[PET-OMat-S (machine-learned potential)] layered perovskite distrontium titanate, under +0.75% shear between [001] and [110]: E(ε) − E(0) = 0.180 meV/atom, σ_shear = 0.545 GPa